{"formula": "Zn₄Cd₂S₃Te₃", "sg": "P3m1, trigonal", "case": "In substitutional on Cd (next to 3 S and 1 Te), 1/8 substitution", "xc": "HISS", "calculated maximum gap around the Fermi energy [eV]": 0.661, "calculated occupied-unoccupied gap [eV]": 0.000}
{"formula": "WMoS3Se", "sg": "P-1", "case": "Sb substituting for Mo, 1 in 4", "xc": "r2SCAN+D3(BJ)", "remark": "doubtful", "calculated maximum gap around the Fermi energy [eV]": 0.423}